rhombohedral LaHgSbS [#166], (0001) biaxial strain, ε = -1.2%; r²SCAN+D3(BJ); computed band gap 0.00 eV
trigonal scandium copper gallium oxide (Sc2CuGaO5) [#156]; HSE06; computed band gap 0.36 eV
monoclinic cadmium iodide (CdI3) [#5]; DD-r²SCANH; computed band gap 3.44 eV
trigonal Ag-Cu compound AgCu8 [#162], uniaxially strained by +0.5% along [1-100]; r2SCAN; computed band gap 0.00 eV